Calculated properties

r²SCAN predicts that LiMn<sub>3</sub>O<sub>6</sub> in C2/m, monoclinic has a bulk modulus of 74 GPa.
r²SCAN predicts that Ni<sub>2</sub>Zn<sub>3</sub>Ge in Fd-3m, cubic has a bulk modulus of 141 GPa.